RbHgMnBr5 (C2/c) by r2SCAN+U+rVV10 -> electron density-of-states effective mass 0.60 m_e, N$_c$ at 300 K 1.2e+19 cm^-3, ΔE to next CB (same spin) 0.33 eV, hole effective mass m$_p$* 5.1 m_e, density-of-states mass m$_d$* for holes 5.0 m_e, valence band effective density of states N$_v$ at 300 K 2.8e+20 cm^-3
Cu$_2$Au$_2$Ge (C2/m) by r²SCAN -> magnitude of the Ge quadrupole coupling constant 23.5 MHz, highest ν$_{NQR}$(Ge) 3.85 MHz